Relaxed structures from a DFT study of these cases:
- N on Si's site with added H near the interface of Si2N2O on Si(001)
- N on Si's site near the interface of Si2N2O on Si(001)

They can include metastable forms and reference structures, such as a clean host or a free molecule. Learned potentials proposed many of the starting structures, and made any amorphous part.

A periodic cell (H8N51O25Si160, charge -2, net moment 1 μB), relaxed in r2SCAN:
244
Lattice="11.5491 0 0 0 11.5491 0 -0.0578 0.2343 28.0609" pbc="T T T"
O 7.353 7.491 0.096
N 11.323 0.233 0.162
N 3.494 3.323 0.354
Si 9.491 3.91 0.728
Si 6.543 11.483 0.678
Si 1.378 0.326 0.894
Si 5.094 3.683 0.934
Si 5.891 7.627 0.875
Si 1.362 7.76 0.918
Si 9.698 0.09 0.986
Si 10.482 7.792 1.005
Si 2.074 4.012 1.15
Si 5.812 1.792 2.11
Si 9.629 5.853 2.089
Si 5.959 9.637 2.105
Si 1.891 9.796 2.052
Si 9.529 2.051 2.249
Si 5.597 5.692 2.187
Si 9.753 9.66 2.256
Si 1.675 2.07 2.417
Si 1.925 5.97 2.372
Si 7.65 5.786 3.45
Si 3.898 9.726 3.385
Si 3.809 1.894 3.492
Si 7.629 1.959 3.592
Si 11.477 5.75 3.606
Si 7.788 9.59 3.579
Si 0.083 9.714 3.635
Si 11.36 2.004 3.744
Si 3.834 5.901 3.696
Si 3.836 3.85 4.883
Si 7.676 3.905 4.906
Si 7.694 7.666 4.933
Si 11.528 7.722 4.945
Si 3.874 7.861 4.936
Si 3.832 11.562 4.896
Si 7.704 11.551 4.924
Si 11.51 0.043 5.031
Si 11.479 3.91 5.054
Si 1.928 3.851 6.284
Si 5.75 3.893 6.263
Si 1.925 7.732 6.289
Si 5.781 7.75 6.319
Si 9.605 7.682 6.345
Si 1.929 11.577 6.311
Si 5.762 11.568 6.27
Si 9.547 3.885 6.352
Si 9.579 11.552 6.363
Si 5.766 1.964 7.624
Si 1.935 5.774 7.634
Si 1.926 1.952 7.669
Si 9.59 1.954 7.699
Si 5.75 5.787 7.659
Si 9.59 5.755 7.748
Si 1.9 9.646 7.661
Si 9.584 9.621 7.705
Si 5.774 9.672 7.671
Si -0.005 1.951 9.033
Si 3.854 1.967 9.009
Si 7.657 1.953 9.043
Si 0.03 5.707 9.042
Si 3.829 5.757 9.023
Si -0.009 9.633 9.044
Si 3.836 9.64 9.011
Si 7.639 5.73 9.089
Si 7.666 9.649 9.073
Si 0.008 7.654 10.34
Si 3.83 7.689 10.342
Si 3.845 11.59 10.347
Si 3.827 3.85 10.435
Si 7.647 7.685 10.383
Si 0 11.591 10.394
Si 7.683 11.603 10.417
Si 0.052 3.803 10.504
Si 7.628 3.794 10.521
Si 5.721 7.605 11.725
Si 1.92 7.661 11.701
Si 9.619 7.675 11.659
Si 1.948 11.644 11.731
Si 5.736 11.565 11.742
Si 9.625 3.835 11.813
Si 9.627 11.625 11.752
Si 5.653 3.73 11.914
Si 1.999 3.766 11.937
Si 1.908 9.658 12.926
Si 5.697 9.575 12.962
Si 9.629 9.617 12.956
Si 9.582 5.819 13.098
Si 9.682 1.941 13.231
Si 5.708 5.719 13.174
Si 1.962 5.801 13.157
Si 5.438 1.755 13.327
Si 2.259 1.798 13.39
N 3.862 1.343 14.174
Si 7.663 9.514 14.203
Si 3.772 9.638 14.303
Si 0.014 9.803 14.274
Si 11.517 5.956 14.412
Si 7.633 1.908 14.541
Si 7.666 5.747 14.494
Si 3.842 5.736 14.615
Si 0.134 2.016 14.722
Si 3.805 11.608 15.543
Si 7.679 11.351 15.586
Si 7.585 7.743 15.747
Si 3.775 7.792 15.707
Si -0.008 7.99 15.674
Si 7.775 3.866 15.93
Si 0.075 4.178 15.895
Si 11.447 11.483 15.938
Si 3.721 3.956 16.155
Si 5.78 10.812 16.789
Si 9.559 8.217 16.902
Si 5.619 8.235 17.048
Si 1.878 7.927 17.081
Si 5.811 3.749 17.225
Si 9.377 11.118 17.159
Si 1.876 11.211 17.173
Si 9.749 4.401 17.306
Si 1.879 4.732 17.36
N 1.983 9.545 17.943
O 9.298 1.015 17.988
N 9.107 9.592 18.05
N 1.688 6.399 18.059
N 6.062 2.257 18.276
H 10.086 3.359 18.303
O 5.316 7.343 18.446
Si 9.768 6.584 18.465
N 1.976 0.737 18.552
O 1.506 3.612 18.551
N 6.318 4.756 18.637
Si 6.137 0.557 18.68
N 8.262 7.166 19.103
Si 1.752 2.272 19.4
Si 5.501 6.035 19.414
Si 8.849 1.492 19.459
Si 6.642 3.322 19.495
Si 8.299 8.864 19.465
Si 1.674 9.523 19.645
N 4.86 11.249 19.58
Si 3.327 0.399 19.686
Si 1.11 6.618 19.688
N 11.007 7.076 19.659
N 7.493 0.511 19.844
H 7.921 6.688 19.931
O 6.818 9.416 19.921
N 3.384 2.098 19.979
N 8.242 3.048 19.955
N 4.109 5.194 20.005
O 0.085 9.69 19.978
N 2.105 7.981 20.338
O 10.12 1.207 20.432
N 2.509 10.702 20.59
Si 4.127 3.467 20.662
Si 10.849 8.45 20.701
Si 5.512 10.053 20.722
N 1.331 5.378 20.801
O 6.266 6.525 20.834
N 0.813 2.527 20.931
O 5.72 3.183 20.852
N 9.23 8.834 20.933
Si 2.995 5.522 21.243
N 4.726 8.641 21.432
Si 7.492 0.375 21.561
Si 10.849 2.105 21.573
Si 8.434 3.3 21.664
O 10.045 3.532 21.778
Si 1.338 3.947 21.775
Si 3.073 8.179 21.801
N 3.054 3.927 21.873
N 6.026 11.175 21.968
H 7.7 4.476 22.111
Si 5.903 7.497 22.105
O -0.023 8.256 22.175
Si 2.417 10.825 22.266
N 8.708 11.016 22.322
N 8.033 1.807 22.473
N 3.053 6.632 22.519
Si 8.683 9.332 22.468
O 3.611 0.218 22.723
N 7.168 8.514 22.747
O 1.068 11.457 22.841
N 2.589 9.308 22.982
Si 5.136 0.355 23.206
N 10.746 1.458 23.201
Si 9.129 0.752 23.394
N 5.169 2.066 23.381
H 6.042 2.574 23.395
N 0.805 4.293 23.435
N 5.378 6.421 23.465
H 6.793 8.853 23.634
Si 11.099 8.108 23.733
Si 0.803 1.122 23.882
O 7.941 6.084 23.857
N 10.532 6.529 23.928
N 9.731 9.158 23.904
N 2.196 2.154 23.954
Si 3.771 6.007 23.987
Si 3.87 2.631 24.298
N 3.495 4.343 24.441
Si 11.317 5.131 24.423
Si 6.522 5.994 24.609
Si 2.195 9.393 24.639
Si 1.887 3.706 24.666
Si 9.207 5.971 24.812
N 0.881 8.243 24.837
N 5.408 11.376 24.802
N 8.517 11.595 24.892
N 9.869 4.382 25.01
H 1.776 10.725 24.96
H 5.22 10.428 25.1
O 6.543 4.496 25.232
Si 9.202 10.064 25.269
O 0.555 0.747 25.443
N 3.205 6.81 25.409
O 3.455 9.32 25.737
O 6.434 7.141 25.77
N 0.666 5.558 25.877
Si 1.508 7.01 25.875
N 4.117 2.082 25.963
Si 5.414 0.985 26.067
N 6.856 1.97 26.137
O 8.077 9.216 26.102
O 8.915 6.712 26.229
N 9.786 1.763 26.318
N 1.627 3.26 26.33
O 10.413 10.514 26.267
Si 8.252 0.999 26.365
Si 9.754 3.459 26.44
Si 10.972 0.502 26.54
Si 6.868 3.637 26.6
Si 7.7 7.731 26.602
Si 3.548 7.966 26.654
Si 2.929 2.436 27.14
Si 0.794 4.436 27.264
N 8.363 3.902 27.359
N 1.986 7.693 27.392
O 5.453 11.661 27.452
O 5.765 4.223 27.582
N 10.78 4 27.689
O 4.716 8.028 27.732
H 10.017 8.177 27.654
O 2.388 1.012 27.772
N 8.142 0.289 27.991

A periodic cell (H8N51O25Si160, charge -1), relaxed in r2SCAN:
244
Lattice="11.5491 0 0 0 11.5491 0 -0.0578 0.2343 28.0609" pbc="T T T"
O 7.352 7.478 0.097
N 11.329 0.228 0.165
N 3.504 3.34 0.357
Si 9.495 3.915 0.724
Si 6.54 11.49 0.68
Si 1.381 0.337 0.898
Si 5.102 3.704 0.931
Si 5.893 7.634 0.869
Si 1.365 7.77 0.908
Si 9.702 0.105 0.984
Si 10.476 7.819 0.997
Si 2.075 4.03 1.138
Si 1.899 9.816 2.043
Si 5.819 1.821 2.118
Si 9.623 5.883 2.086
Si 5.965 9.652 2.104
Si 5.589 5.723 2.201
Si 9.528 2.072 2.254
Si 9.76 9.69 2.258
Si 1.67 2.099 2.415
Si 1.918 5.99 2.374
Si 3.899 9.779 3.385
Si 3.807 1.942 3.494
Si 7.653 5.842 3.466
Si 7.63 2.015 3.602
Si 11.469 5.804 3.617
Si 7.79 9.645 3.579
Si 0.093 9.774 3.625
Si 3.825 5.955 3.7
Si 11.36 2.07 3.75
Si 3.83 0.071 4.894
Si 7.703 0.061 4.924
Si 3.833 3.909 4.881
Si 7.679 3.964 4.915
Si 7.694 7.743 4.935
Si 11.526 7.803 4.939
Si 3.867 7.926 4.93
Si 11.513 0.105 5.022
Si 11.472 3.974 5.065
Si 1.927 0.109 6.306
Si 5.76 0.099 6.267
Si 1.927 3.931 6.284
Si 5.747 3.974 6.262
Si 1.919 7.83 6.287
Si 5.777 7.848 6.312
Si 9.607 7.812 6.344
Si 9.582 0.088 6.353
Si 9.545 3.972 6.369
Si 5.764 2.048 7.624
Si 1.933 5.871 7.619
Si 5.744 5.887 7.643
Si 1.927 2.034 7.666
Si 9.586 2.027 7.702
Si 9.589 5.887 7.716
Si 1.897 9.746 7.676
Si 5.769 9.771 7.683
Si 9.583 9.754 7.749
Si -0.005 2.041 9.028
Si 7.652 2.048 9.044
Si 3.851 2.071 9.008
Si 0.015 5.855 9.007
Si 3.825 5.882 9.004
Si 3.833 9.766 9.03
Si 7.649 5.887 9.051
Si 0.005 9.778 9.084
Si 7.643 9.808 9.11
Si 0.016 7.784 10.345
Si 3.829 7.809 10.339
Si 3.843 0.172 10.38
Si -0.001 3.943 10.415
Si 7.661 3.946 10.432
Si 3.82 3.979 10.398
Si 7.646 7.828 10.375
Si 0.04 0.185 10.469
Si 7.617 0.208 10.506
Si 1.929 7.848 11.713
Si 5.723 7.816 11.717
Si 9.618 7.773 11.651
Si 9.618 0.158 11.766
Si 2.014 0.289 11.846
Si 9.615 3.914 11.777
Si 1.912 3.973 11.807
Si 5.718 3.953 11.787
Si 5.643 0.249 11.889
Si 5.659 9.745 13.032
Si 9.629 9.694 12.971
Si 1.96 9.815 13.003
Si 1.941 5.943 13.098
Si 5.754 5.893 13.09
Si 9.582 5.886 13.057
Si 9.651 2.017 13.221
Si 2.218 2.206 13.374
Si 5.394 2.207 13.356
N 3.798 2.63 14.19
Si 7.658 9.567 14.21
Si 0.021 9.852 14.285
Si 11.507 6.011 14.376
Si 7.603 1.957 14.538
Si 3.872 5.823 14.48
Si 7.678 5.784 14.457
Si 3.782 9.758 14.453
Si 0.1 2.061 14.707
Si 7.613 11.374 15.62
Si 3.826 3.785 15.692
Si 7.607 7.747 15.721
Si 3.797 7.789 15.721
Si 0.003 8.006 15.66
Si -0.021 4.199 15.834
Si 7.806 3.892 15.904
Si 3.832 11.533 15.972
Si 11.489 11.502 15.959
Si 9.571 8.225 16.888
Si 5.8 10.608 16.899
Si 5.849 3.54 17.13
Si 1.88 7.821 17.075
Si 5.667 8.134 17.067
Si 9.373 11.126 17.141
Si 1.817 4.561 17.237
Si 1.894 11.041 17.246
Si 9.725 4.414 17.307
O 9.285 1.011 17.985
N 1.722 6.232 17.996
N 1.899 9.377 17.994
N 9.115 9.59 18.041
N 6.081 2.115 18.222
H 10.083 3.353 18.274
O 1.536 3.447 18.439
Si 9.776 6.572 18.433
O 5.318 7.226 18.438
N 6.202 4.613 18.546
N 1.922 0.592 18.622
Si 6.154 0.42 18.698
N 8.267 7.142 19.069
Si 1.73 2.152 19.389
Si 6.602 3.212 19.448
Si 5.475 5.917 19.393
Si 8.829 1.441 19.464
Si 8.311 8.837 19.459
Si 1.132 6.502 19.645
N 11.04 7.017 19.615
N 4.859 11.171 19.614
Si 3.315 0.296 19.706
Si 1.663 9.406 19.684
N 7.494 0.443 19.862
N 8.207 3 19.936
H 7.908 6.658 19.887
O 6.828 9.353 19.947
N 3.364 2.006 19.968
N 4.087 5.099 20.005
O 0.092 9.627 20.05
N 2.113 7.857 20.338
O 10.098 1.149 20.432
N 2.539 10.572 20.613
Si 4.101 3.374 20.654
Si 10.86 8.36 20.709
Si 5.51 9.971 20.746
O 5.696 3.076 20.811
N 1.329 5.274 20.774
O 6.267 6.406 20.806
N 0.794 2.459 20.911
N 9.242 8.757 20.93
Si 2.984 5.435 21.25
N 4.733 8.542 21.43
Si 7.485 0.302 21.574
Si 10.831 2.048 21.566
Si 8.405 3.24 21.651
O 10.019 3.471 21.763
Si 1.329 3.863 21.767
Si 3.076 8.089 21.802
N 3.045 3.836 21.878
N 6.024 11.096 21.994
H 7.667 4.408 22.114
Si 5.917 7.399 22.078
O -0.022 8.147 22.183
Si 2.421 10.739 22.278
N 8.706 10.948 22.33
N 8.024 1.743 22.468
N 3.042 6.544 22.526
Si 8.689 9.262 22.464
N 7.179 8.425 22.725
O 3.605 11.688 22.748
O 1.07 11.39 22.834
N 2.592 9.219 22.987
Si 5.133 0.292 23.22
N 10.745 1.401 23.194
Si 9.128 0.696 23.388
N 5.163 2.006 23.379
H 6.039 2.51 23.391
N 0.793 4.227 23.43
N 5.381 6.353 23.457
H 6.79 8.757 23.609
Si 11.099 8.052 23.742
Si 0.803 1.057 23.873
O 7.945 6.034 23.871
N 10.527 6.478 23.941
N 9.736 9.108 23.909
N 2.193 2.094 23.96
Si 3.772 5.947 23.991
Si 3.867 2.581 24.292
N 3.486 4.288 24.441
Si 11.313 5.078 24.418
Si 6.521 5.947 24.61
Si 2.197 9.336 24.639
Si 1.88 3.648 24.661
Si 9.208 5.924 24.83
N 0.876 8.199 24.849
N 5.411 11.338 24.824
H 1.788 10.675 24.94
N 8.522 11.558 24.898
N 9.869 4.335 25.022
H 5.233 10.391 25.132
O 6.539 4.45 25.233
Si 9.204 10.023 25.269
O 0.552 0.692 25.439
N 3.211 6.763 25.414
O 3.456 9.279 25.738
O 6.43 7.096 25.772
N 0.665 5.519 25.87
Si 1.511 6.967 25.875
N 4.124 2.063 25.969
Si 5.413 0.961 26.072
N 6.859 1.943 26.146
O 8.071 9.179 26.095
O 8.913 6.674 26.245
N 9.79 1.728 26.327
N 1.626 3.225 26.336
O 10.402 10.477 26.287
Si 8.254 0.969 26.363
Si 10.973 0.464 26.54
Si 9.759 3.421 26.453
Si 6.872 3.61 26.605
Si 7.695 7.695 26.598
Si 3.551 7.928 26.652
Si 2.943 2.432 27.146
Si 0.794 4.412 27.254
N 8.367 3.875 27.37
N 1.988 7.659 27.393
O 5.442 11.654 27.469
O 5.786 4.234 27.589
H 10.009 8.197 27.648
N 10.786 3.977 27.701
O 4.713 8.018 27.738
O 2.411 1.014 27.799
N 8.14 0.285 28.005

A periodic cell (H8N51O25Si160, charge -1), relaxed in r2SCAN:
244
Lattice="11.5491 0 0 0 11.5491 0 -0.0578 0.2343 28.0609" pbc="T T T"
O 7.357 7.479 0.115
N 11.326 0.23 0.174
N 3.502 3.33 0.353
Si 9.49 3.912 0.716
Si 6.536 11.484 0.678
Si 1.38 0.335 0.899
Si 5.1 3.7 0.915
Si 5.889 7.635 0.868
Si 1.366 7.775 0.907
Si 9.698 0.103 0.986
Si 10.481 7.818 0.977
Si 2.079 4.026 1.133
Si 1.901 9.814 2.039
Si 5.82 1.819 2.103
Si 9.624 5.879 2.054
Si 5.965 9.648 2.102
Si 9.528 2.072 2.246
Si 5.583 5.712 2.172
Si 9.759 9.68 2.242
Si 1.931 5.987 2.349
Si 1.673 2.097 2.41
Si 7.647 5.827 3.413
Si 3.902 9.768 3.376
Si 3.812 1.934 3.48
Si 7.631 2.01 3.587
Si 11.48 5.785 3.563
Si 7.796 9.628 3.564
Si 0.091 9.758 3.609
Si 11.36 2.063 3.736
Si 3.831 5.941 3.677
Si 3.837 0.061 4.875
Si 7.712 0.05 4.896
Si 3.841 3.903 4.86
Si 7.681 3.972 4.877
Si 7.697 7.702 4.888
Si -0.01 7.762 4.888
Si 3.876 7.903 4.904
Si 11.514 0.093 4.996
Si 11.484 3.981 5.027
Si 5.774 0.081 6.236
Si 5.758 3.971 6.231
Si 1.922 7.792 6.243
Si 1.929 0.093 6.274
Si 9.588 0.075 6.325
Si 1.932 3.928 6.253
Si 9.553 4 6.312
Si 9.618 7.732 6.272
Si 5.791 7.81 6.271
Si 1.928 2.027 7.619
Si 5.784 2.04 7.575
Si 9.598 2.067 7.613
Si 1.94 5.854 7.607
Si 5.76 5.869 7.632
Si 1.897 9.706 7.611
Si 5.79 9.732 7.622
Si 9.595 9.663 7.621
Si 9.604 5.864 7.735
Si 3.862 2.06 8.939
Si 3.842 9.719 8.941
Si -0.019 2.065 8.953
Si 7.691 2.075 8.965
Si 0.047 5.826 9.034
Si 3.837 5.87 8.984
Si 7.699 9.706 8.994
Si 11.525 9.687 8.97
Si 7.648 5.857 9.071
Si 3.854 0.127 10.244
Si 11.471 0.123 10.238
Si 7.792 0.14 10.254
Si 3.839 7.802 10.312
Si 0.048 3.901 10.448
Si 3.837 3.957 10.354
Si 0.044 7.776 10.357
Si 7.642 7.809 10.39
Si 7.653 3.91 10.459
Si 5.86 0.145 11.496
Si 1.851 0.213 11.498
Si 9.632 7.75 11.646
Si 9.642 0.126 11.707
Si 5.693 7.81 11.74
Si 1.979 7.859 11.734
Si 2.006 3.936 11.846
Si 5.669 3.923 11.817
Si 9.634 3.886 11.778
Si 1.959 9.931 12.9
Si 5.72 9.857 12.905
Si 5.509 1.881 13.046
Si 9.651 9.681 12.952
Si 2.216 1.905 13.125
Si 1.984 5.949 13.139
Si 9.594 5.863 13.055
Si 9.681 1.976 13.202
Si 5.701 5.887 13.151
N 3.872 1.252 13.502
Si 3.851 11.015 13.849
Si 7.662 9.578 14.186
Si 0.059 9.864 14.264
Si 7.678 5.775 14.441
Si -0.026 5.992 14.376
Si 7.6 1.926 14.485
Si 3.847 6.004 14.618
Si 0.166 2.039 14.656
Si 0.022 8.008 15.64
Si 7.647 11.373 15.602
Si 7.611 7.744 15.701
Si 0.077 4.189 15.844
Si 7.755 3.883 15.882
Si 3.772 8.067 15.865
Si 11.467 11.515 15.93
Si 3.774 10.513 16.045
Si 3.768 4.108 16.058
Si 9.581 8.238 16.88
Si 5.938 10.569 16.971
Si 5.717 8.107 17.134
Si 5.819 3.724 17.224
Si 9.739 4.407 17.248
Si 1.831 7.851 17.155
Si 9.378 11.127 17.154
Si 1.867 4.678 17.339
Si 1.783 11.004 17.293
O 9.297 1.005 18.005
N 1.644 6.313 18.083
N 1.73 9.395 18.075
N 9.121 9.596 18.054
H 10.046 3.358 18.246
N 6.057 2.185 18.251
Si 9.777 6.58 18.43
O 1.527 3.511 18.494
O 5.368 7.235 18.508
N 1.969 0.64 18.567
Si 6.136 0.49 18.719
N 6.328 4.677 18.663
N 8.263 7.157 19.054
Si 1.743 2.195 19.39
Si 8.846 1.44 19.484
Si 6.638 3.23 19.496
Si 5.524 5.938 19.475
Si 8.299 8.842 19.473
N 4.848 11.186 19.611
Si 3.309 0.32 19.708
Si 1.088 6.547 19.718
N 10.993 7.035 19.669
Si 1.587 9.441 19.764
N 7.487 0.466 19.873
H 7.912 6.663 19.87
N 3.369 2.025 19.981
N 8.241 2.994 19.967
N 4.12 5.115 20.045
O 6.82 9.37 19.958
O 0.027 9.668 20.159
N 2.073 7.902 20.396
O 10.112 1.137 20.453
N 2.494 10.63 20.623
Si 4.118 3.384 20.679
O 5.711 3.077 20.849
N 1.329 5.295 20.809
Si 10.807 8.366 20.762
Si 5.506 9.991 20.752
N 0.803 2.462 20.924
O 6.298 6.449 20.88
N 9.187 8.742 20.969
Si 2.99 5.446 21.269
N 4.719 8.569 21.45
Si 7.485 0.323 21.587
Si 10.844 2.044 21.583
Si 8.429 3.249 21.676
O 10.043 3.473 21.786
Si 1.33 3.871 21.783
Si 3.066 8.107 21.832
N 3.045 3.846 21.892
N 6.019 11.12 21.993
H 7.695 4.423 22.127
Si 5.906 7.44 22.13
O -0.046 8.137 22.216
Si 2.414 10.767 22.295
N 8.703 10.962 22.342
N 8.029 1.756 22.492
N 3.042 6.559 22.544
Si 8.661 9.279 22.5
N 7.144 8.477 22.788
O 3.604 11.711 22.752
O 1.064 11.399 22.868
N 2.582 9.246 23.005
Si 5.131 0.307 23.226
N 10.745 1.407 23.215
Si 9.128 0.703 23.406
N 5.166 2.018 23.394
H 6.039 2.527 23.398
N 0.792 4.235 23.443
N 5.371 6.375 23.488
H 6.739 8.852 23.646
Si 11.084 8.058 23.772
Si 0.8 1.072 23.896
O 7.94 6.055 23.881
N 9.724 9.115 23.931
N 2.192 2.104 23.97
Si 3.768 5.956 24.009
N 10.521 6.483 23.966
Si 3.866 2.59 24.302
Si 11.308 5.082 24.43
N 3.487 4.297 24.455
Si 6.519 5.955 24.625
Si 1.88 3.658 24.672
Si 2.182 9.352 24.656
Si 9.2 5.924 24.842
N 5.406 11.337 24.825
N 0.869 8.207 24.866
N 8.514 11.556 24.909
N 9.862 4.333 25.023
H 1.767 10.684 24.977
H 5.195 10.396 25.132
O 6.547 4.448 25.223
Si 9.197 10.026 25.29
N 3.205 6.769 25.428
O 0.556 0.707 25.461
O 3.454 9.288 25.74
O 6.428 7.087 25.801
N 0.664 5.521 25.881
Si 1.508 6.971 25.886
N 4.12 2.06 25.973
Si 5.409 0.958 26.074
N 6.853 1.941 26.149
O 8.068 9.179 26.118
N 9.783 1.726 26.331
N 1.622 3.224 26.341
O 8.91 6.668 26.262
O 10.402 10.482 26.297
Si 8.248 0.968 26.37
Si 9.754 3.418 26.451
Si 10.969 0.469 26.551
Si 6.869 3.608 26.598
Si 7.696 7.693 26.616
Si 3.549 7.939 26.655
Si 2.937 2.425 27.146
Si 0.79 4.409 27.259
N 8.361 3.871 27.368
N 1.988 7.67 27.397
O 5.439 11.647 27.468
O 5.777 4.236 27.571
H 10.029 8.198 27.625
N 10.782 3.97 27.698
O 4.715 8.037 27.734
O 2.408 1.005 27.795
N 8.135 0.281 28.009

A periodic cell (H8N51O25Si160, charge -1), relaxed in r2SCAN:
244
Lattice="11.5491 0 0 0 11.5491 0 -0.0578 0.2343 28.0609" pbc="T T T"
O 7.355 7.482 0.095
N 11.331 0.232 0.163
N 3.502 3.34 0.364
Si 9.499 3.914 0.728
Si 6.543 11.488 0.667
Si 1.386 0.339 0.892
Si 5.103 3.702 0.93
Si 5.894 7.635 0.862
Si 1.375 7.774 0.91
Si 9.706 0.1 0.983
Si 10.486 7.808 1.005
Si 2.076 4.03 1.148
Si 1.911 9.816 2.042
Si 5.818 1.809 2.11
Si 9.633 5.872 2.102
Si 5.973 9.647 2.101
Si 5.591 5.717 2.191
Si 9.533 2.06 2.258
Si 9.767 9.68 2.261
Si 1.676 2.087 2.42
Si 1.933 5.994 2.381
Si 3.912 9.763 3.389
Si 3.815 1.918 3.497
Si 7.645 5.82 3.463
Si 7.629 1.985 3.599
Si 11.486 5.799 3.629
Si 7.795 9.619 3.582
Si 0.109 9.76 3.622
Si 3.842 5.939 3.709
Si 11.366 2.043 3.757
Si 3.844 0.047 4.905
Si 3.849 3.884 4.883
Si 7.674 3.934 4.905
Si 7.687 7.71 4.939
Si 3.888 7.91 4.94
Si 7.704 11.58 4.931
Si 11.522 0.073 5.034
Si -0.008 7.802 4.955
Si 11.497 3.953 5.06
Si 1.941 0.058 6.316
Si 5.769 0.065 6.292
Si 1.95 3.877 6.291
Si 5.755 3.933 6.275
Si 9.554 3.957 6.331
Si 1.947 7.788 6.299
Si 5.784 7.833 6.35
Si 9.599 7.793 6.338
Si 9.585 11.597 6.359
Si 1.971 5.813 7.624
Si 1.968 1.972 7.681
Si 5.788 2.008 7.654
Si 9.622 2.017 7.652
Si 5.764 5.849 7.652
Si 9.639 5.858 7.688
Si 1.911 9.694 7.695
Si 5.755 9.758 7.748
Si 9.495 9.717 7.772
Si 0.01 1.979 8.998
Si 7.724 2.09 9.01
Si 0.057 5.734 9.008
Si 3.852 5.785 9.029
Si 7.706 5.944 9.002
Si 11.502 9.625 9.002
Si 3.88 1.968 9.06
Si 3.823 9.712 9.11
Si 7.577 9.883 9.25
Si 7.797 4.02 10.344
Si -0.011 7.661 10.321
Si 11.458 11.577 10.29
Si 3.892 3.868 10.434
Si 3.808 7.709 10.355
Si 7.613 7.824 10.413
Si 3.757 0.102 10.503
Si 0.128 3.826 10.463
Si 7.639 0.413 10.638
Si 9.606 7.705 11.65
Si 5.888 3.845 11.687
Si 1.889 7.621 11.698
Si 1.749 11.579 11.669
Si 9.666 0.12 11.751
Si 9.714 3.878 11.773
Si 5.676 7.677 11.757
Si 2.048 3.712 11.933
Si 6.481 1.69 12.49
Si 4.719 0.258 12.693
Si 1.846 9.605 12.922
Si 9.589 9.643 12.94
Si 1.971 5.746 13.143
Si 9.607 5.837 13.078
Si 5.562 9.617 13.088
Si 9.904 1.967 13.207
Si 5.743 5.707 13.153
Si 2.116 1.655 13.357
N 3.57 0.797 13.988
Si 7.619 9.525 14.192
Si 11.513 9.769 14.276
Si 7.894 1.891 14.421
Si -0.017 5.933 14.402
Si 3.646 9.39 14.393
Si 7.69 5.744 14.468
Si 3.856 5.574 14.589
Si 0.187 1.995 14.757
Si 3.661 11.391 15.561
Si 7.656 11.369 15.552
Si 7.588 7.731 15.721
Si -0.014 7.954 15.675
Si 3.756 7.577 15.759
Si 7.775 3.836 15.862
Si 0.076 4.156 15.887
Si 11.412 11.445 15.935
Si 3.689 3.756 16.104
Si 5.74 10.78 16.745
Si 9.55 8.187 16.897
Si 5.614 8.177 17.028
Si 1.861 7.835 17.097
Si 9.337 11.094 17.144
Si 5.803 3.655 17.179
Si 1.819 11.118 17.187
Si 9.736 4.368 17.277
Si 1.879 4.652 17.357
N 1.963 9.46 17.945
O 9.288 0.988 17.976
N 9.087 9.565 18.034
N 1.667 6.313 18.067
N 6.072 2.191 18.243
H 10.059 3.322 18.272
O 5.326 7.296 18.435
N 1.957 0.665 18.547
O 1.477 3.536 18.538
Si 9.757 6.549 18.455
N 6.29 4.692 18.586
Si 6.131 0.494 18.66
N 8.253 7.13 19.093
Si 1.734 2.204 19.396
Si 5.493 5.976 19.392
Si 8.837 1.451 19.451
Si 6.632 3.268 19.462
Si 8.289 8.83 19.457
Si 1.668 9.459 19.648
N 4.853 11.193 19.561
Si 3.319 0.34 19.67
Si 1.093 6.553 19.694
N 10.995 7.029 19.656
N 7.485 0.463 19.83
N 8.231 3.01 19.937
H 7.91 6.655 19.922
O 6.808 9.374 19.911
N 3.371 2.041 19.96
N 4.097 5.141 19.989
O 0.08 9.643 19.973
N 2.094 7.919 20.338
O 10.109 1.165 20.423
Si 4.114 3.412 20.642
N 2.51 10.643 20.584
Si 10.84 8.408 20.696
Si 5.502 10.007 20.713
O 5.709 3.126 20.818
N 1.324 5.32 20.807
O 6.256 6.464 20.818
N 0.808 2.471 20.934
N 9.223 8.8 20.924
Si 2.991 5.471 21.238
N 4.72 8.59 21.419
Si 7.48 0.334 21.55
Si 10.837 2.063 21.567
Si 8.422 3.264 21.646
O 10.035 3.491 21.764
Si 1.336 3.891 21.776
Si 3.068 8.131 21.795
N 3.055 3.872 21.866
N 6.012 11.136 21.958
H 7.689 4.44 22.096
Si 5.901 7.448 22.085
O -0.032 8.223 22.171
Si 2.414 10.784 22.257
N 8.693 10.979 22.324
N 8.022 1.771 22.457
N 3.05 6.584 22.514
Si 8.675 9.296 22.462
N 7.162 8.473 22.729
O 3.602 11.731 22.72
O 1.065 11.422 22.832
N 2.588 9.266 22.973
Si 5.129 0.323 23.197
N 10.738 1.421 23.196
Si 9.118 0.722 23.384
N 5.166 2.035 23.372
H 6.041 2.541 23.373
N 0.8 4.254 23.438
N 5.378 6.389 23.46
H 6.773 8.819 23.608
Si 11.096 8.086 23.731
Si 0.8 1.086 23.873
O 7.945 6.064 23.859
N 10.534 6.505 23.927
N 9.724 9.132 23.905
N 2.195 2.12 23.959
Si 3.771 5.976 23.984
Si 3.872 2.607 24.288
N 3.491 4.315 24.435
Si 11.317 5.107 24.42
Si 6.524 5.975 24.605
Si 2.197 9.37 24.628
Si 1.887 3.672 24.663
Si 9.21 5.953 24.815
N 0.878 8.228 24.835
N 5.407 11.361 24.8
H 1.789 10.706 24.943
N 8.517 11.58 24.895
N 9.87 4.363 25.018
H 5.227 10.413 25.105
O 6.549 4.478 25.232
Si 9.2 10.046 25.267
O 0.556 0.722 25.44
N 3.205 6.786 25.408
O 3.459 9.3 25.726
O 6.433 7.121 25.769
N 0.659 5.549 25.878
Si 1.506 6.996 25.87
N 4.126 2.079 25.963
Si 5.417 0.976 26.058
N 6.861 1.961 26.143
O 8.072 9.204 26.104
O 8.918 6.7 26.232
N 9.791 1.75 26.326
N 1.633 3.253 26.337
O 10.405 10.499 26.276
Si 8.257 0.988 26.362
Si 9.76 3.445 26.448
Si 10.974 0.485 26.537
Si 6.874 3.628 26.601
Si 7.699 7.716 26.596
Si 3.551 7.95 26.644
Si 2.944 2.443 27.142
Si 0.797 4.434 27.258
N 8.368 3.892 27.372
N 1.988 7.685 27.389
O 5.453 11.655 27.449
O 5.78 4.236 27.585
N 10.788 3.99 27.7
O 4.714 8.03 27.731
H 10.021 8.182 27.654
O 2.408 1.023 27.786
N 8.145 0.291 28
